Computed values

Q: What does HSE06 give for W substituting for Ta in Ta2Pd3 [I4/mmm] (1 in 10)?
A: The substitution energy is 0.80 eV.

Q: What does r2SCAN give for Ta_V in VNi3Se4 [P-43m, No. 215] (1-in-4 replacement)?
A: The substitution energy is 0.22 eV.

Task: estimate the MACE-MPA-0 (machine-learned potential) result for Nb_Sn (next to 4 S and 2 Te) in a sheet of ordered SnS1.5Te0.5 (1-in-12 replacement).
Answer: substitution energy -1.40 eV

Q: What does PBEsol give for In_Si in γ-pentaniobium trisilicide (1-in-12 replacement)?
A: The substitution energy is 2.41 eV.

Q: What does PET-OMAD-S (machine-learned potential) give for Ge_In (site 2 of 4) in In7P5As2 [I-4m2, No. 119] (1-in-14 replacement)?
A: The substitution energy is 0.67 eV.

Task: estimate the r²SCAN+rVV10 result for Br_S (site 1 of 5) in Sn3Pt2S10 [C2/m, No. 12] (1-in-30 replacement).
Answer: substitution energy 0.47 eV

Task: estimate the HSE06 result for Zn substituting for Pt (site 5 of 7) in Pt7Ag5 [Cm] (1 in 21) (remark: doubtful: it includes the strain energy of another functional's geometry).
Answer: substitution energy -1.22 eV

Task: estimate the r2SCAN result for Bi substituting for Pb (site 3 of 3) in Pb3HfZr2O9 [P3m1] (1 in 9).
Answer: substitution energy 2.44 eV

Q: What does r2SCAN give for Cu_Mn in BaMnFeAs2 [I-4m2, No. 119] (1-in-5 replacement)?
A: The substitution energy is 0.30 eV.

Task: estimate the SevenNet-0 (machine-learned potential) result for Cd substituting for Sn in Sr2SnO4 [P42/ncm] (1 in 4).
Answer: substitution energy 4.83 eV

Q: What does HSE06 give for Sr_In in silver indium diselenide (AgInSe2) [R-3m, No. 166] (1-in-7 replacement) (remark: doubtful: it includes the strain energy of another functional's geometry)?
A: The substitution energy is -2.38 eV.

Q: What does r²SCAN+rVV10 give for Fe_Zn in B1 zinc(II) oxide (1-in-16 replacement) (remark: doubtful: the run may have ended in a false, metastable or unconverged electronic or spin state)?
A: The substitution energy is 1.18 eV.

Q: What does HSE06 give for Ag_Pt in A15 Ti3Pt (1-in-8 replacement)?
A: The substitution energy is 2.99 eV.

Q: What does PBEsol give for Pt substituting for Ag in AgCuAsO4 [I-4] (1 in 4) (remark: doubtful)?
A: The substitution energy is 0.92 eV.

Q: What does MACE-MPA-0 (machine-learned potential) give for Pb_Sn in CaCuSn [Pnma, No. 62] (1-in-8 replacement)?
A: The substitution energy is 0.48 eV.

Task: estimate the r²SCAN+SOC result for Ge_Al in YAlC [Cmcm, No. 63] (1-in-12 replacement) (remark: doubtful: it includes the strain energy of another functional's geometry).
Answer: substitution energy 0.68 eV

Q: What does SevenNet-0 (machine-learned potential) give for As_N (next to 2 Al, 3 In and 1 Sc) in ordered Sc0.25In0.5Al0.25N [P2/m, No. 10] (1-in-16 replacement)?
A: The substitution energy is 2.67 eV.

Task: estimate the optB86b-vdW result for Ag_Pt (site 1 of 2) in Ti6Pt7Al16 [Fm-3m, No. 225] (1-in-7 replacement) (remark: doubtful: it includes the strain energy of another functional's geometry).
Answer: substitution energy 3.01 eV

Q: What does LDA give for Bi substituting for In in wurtzite InAs [P63mc] (1 in 18) (remark: doubtful: it includes the strain energy of another functional's geometry)?
A: The substitution energy is 1.45 eV.

Q: What does PBEsol give for N_O (site 2 of 3) in Ba2Ir3O8 [C2/m, No. 12] (1-in-16 replacement)?
A: The substitution energy is 2.42 eV.

Task: estimate the vdW-DF-C09 result for Pb_In in ordered CuIn0.5Al0.5SSe [P1, No. 1] (1-in-4 replacement) (remark: doubtful: it includes the strain energy of another functional's geometry).
Answer: substitution energy 1.15 eV

Task: estimate the HSE06 result for Hf_Nb (14-fold site) in ordered Ta0.5Nb0.5W1.75Mo0.25 [P3m1, No. 156] (1-in-6 replacement).
Answer: substitution energy 0.81 eV

Q: What does LDA give for Cd substituting for In (site 3 of 3) in In3Ga3AlP7 [R3m] (1 in 9) (remark: doubtful: it includes the strain energy of another functional's geometry)?
A: The substitution energy is 0.94 eV.

Task: estimate the HSE06 result for Mo_Zr (14-fold site) in Zr5Si3 [Fmmm, No. 69] (1-in-20 replacement).
Answer: substitution energy 0.03 eV

Task: estimate the PET-OMat-S (machine-learned potential) result for Pt substituting for Ag (site 2 of 3) in Ag5Cu4 [C2/m] (1 in 20).
Answer: substitution energy -0.43 eV

Q: What does r²SCAN+SOC give for Zn_In (site 1 of 4) in In4NPAs2 [Pm, No. 6] (1-in-16 replacement) (remark: doubtful: it includes the strain energy of another functional's geometry)?
A: The substitution energy is 0.47 eV.

Task: estimate the r2SCAN result for Cr substituting for Fe (site 2 of 3) in Fe2Co3Ge [P-3m1] (1 in 12).
Answer: substitution energy 0.30 eV

Q: What does SevenNet-l3i5 (machine-learned potential) give for Zn_Al in ordered Ga0.75Al0.25P0.75Sb0.25 [Amm2, No. 38] (1-in-4 replacement)?
A: The substitution energy is 0.33 eV.

Task: estimate the SevenNet-l3i5 (machine-learned potential) result for Pt_Bi (next to 3 S) in sulphotsumoite (Bi3Te2S) (1-in-18 replacement) (remark: doubtful: it includes the strain energy of another functional's geometry).
Answer: substitution energy 0.80 eV

Task: estimate the PET-OMAD-S (machine-learned potential) result for P_Sn in IrSnSe [P2_1/c, No. 14] (1-in-12 replacement).
Answer: substitution energy 0.30 eV

Task: estimate the r²SCAN+rVV10 result for Mn_Zn in ilmenite-type zinc metagermanate [R-3, No. 148] (1-in-8 replacement).
Answer: substitution energy -0.62 eV

Q: What does r2SCAN give for Fe substituting for Al (5-fold site) in La2CuGa4Al3 [C222] (1 in 9)?
A: The substitution energy is 0.60 eV.